Calculated properties

Compound & Space group & Theory & Result \\
\hline
C$_{10}$H$_8$CoN$_2$S$_2$ & C2/c, #15 & r²SCAN+rVV10 shifted to the HSE06 gap & n$_∞$ 1.89; optical permittivity ε$_{opt}$ 3.58; RI at 589 nm 1.97; birefringence in the long-wavelength limit 0.264; optical anisotropy Δn (589 nm) 0.312; Abbe number 13 \\
C26H22Bi2Br6S4 & P-1 & r²SCAN+rVV10 & ⟨q$_{Bader}$⟩(C) -0.06 e; ⟨q$_{Bader}$⟩(Bi) 1.49 e; ⟨q$_{Bader}$⟩(H) 0.07 e; ⟨q$_{Bader}$⟩(S) 0.08 e; ⟨q$_{Bader}$⟩(Br) -0.55 e \\
LaCa$_2$GeN & P4/mmm, #123 & r2SCAN meta-GGA & total solar absorptance of an opaque surface 63 %; visible light transmission (VLT) through a 10 nm film 40 %; hyperbolic bandwidth 0.00 eV; mean interband ε″ (800–2500 nm) 8.9 \\
FeEuTeO$_6$ & P-31c, #163 & r²SCAN+U & 300 K effective density of valence-band states N$_V$ 1.8e+20 cm^-3; spacing between the uppermost valence band and the next one of like spin 0.03 eV; separation of the valence-band edges of the two spin channels 0.85 eV \\
α-NbBiO$_4$ & - & r2SCAN meta-GGA & hole effective mass along the a axis 2.5 m₀; m*$_h$,b 3.5 m₀; hole effective mass along c 6.2 m₀ \\
FeBaLi$_3$N$_3$ & R-3, #148 & r2SCAN meta-GGA & closest Fe–N contact distance 1.72 Å; closest Li–N contact distance 2.04 Å; closest Ba–N contact distance 2.73 Å \\
Fe$_4$Nb$_3$B$_7$ & Cmcm, #63 & r2SCAN meta-GGA & n(Nb 4d) per atom summed over filled states 4.1; niobium 4d band centre (filled states only, Fermi level at zero) -3.66 eV; n(Fe 3d) per atom summed over filled states 6.8; iron 3d band centre (filled states only, Fermi level at zero) -2.75 eV; n(B 2p) per atom summed over filled states 2.6; boron 2p band centre (filled states only, Fermi level at zero) -5.06 eV \\
GaIn$_2$Zn$_2$ & P4/mbm, #127 & r2SCAN meta-GGA & imaginary dielectric function ε$_2$ (interband only) at 0.5 eV 194; imaginary dielectric function ε$_2$ (interband only) at 0.75 eV 125; imaginary dielectric function ε$_2$ (interband only) at 1 eV 85; imaginary dielectric function ε$_2$ (interband only) at 1.25 eV 55; imaginary dielectric function ε$_2$ (interband only) at 1.5 eV 33; imaginary dielectric function ε$_2$ (interband only) at 2 eV 15 \\
Au$_2$K$_8$OSe & Cmmm, #65 & r2SCAN meta-GGA & imaginary dielectric function ε$_2$ (interband only) at 0.5 eV 19; imaginary dielectric function ε$_2$ (interband only) at 0.75 eV 13; imaginary dielectric function ε$_2$ (interband only) at 1 eV 3.7; imaginary dielectric function ε$_2$ (interband only) at 1.25 eV 1.2; imaginary dielectric function ε$_2$ (interband only) at 1.5 eV 0.51; imaginary dielectric function ε$_2$ (interband only) at 2 eV 1.0 \\
Rh$_3$Ni & Pmmm, #47 & r2SCAN meta-GGA & minimum Rh–Rh interatomic distance 2.58 Å; closest Ni–Rh contact distance 2.62 Å \\
Re$_2$Rb$_3$NCl$_{10}$ & I4/mmm, #139 & r²SCAN+rVV10 & cell volume per atom 27.2 Å³ per atom \\
Mn$_2$Rb$_3$Br$_5$Cl$_2$ & I4/mmm, #139 & HSE06 hybrid DFT & magnitude of the largest Mn magnetic moment within atomic spheres 4.42 μ_B \\